DFT results

DFT-PBEsol predicts that Zr3Ir3SiP2 (space group P-62m) has a shear modulus G of 91 GPa and an elastic modulus of 242 GPa.
DFT (r2SCAN) gives O in an interstitial position in Hf$_{5}$NiSb$_{3}$ (space group P6$_{3}$/mcm) an E$_{bind}$ (single O interstitial) of 2.69 eV, a relaxation volume Ω$_{rel}$ of an interstitial oxygen atom of 12.5 Å^3 and a net cell magnetic moment change ΔM for one added O atom of 0.00 μB.
DFT (r2SCAN) predicts that Na4CuCl5 (space group C2/m) has an energy gain upon hole self-trapping of 1.30 eV and a self-trapped hole level depth of 2.37 eV.
hybrid DFT (HSE06) predicts that HfV4O12 (space group P21) has a magnetic moment of 0.0 μ_B/atom.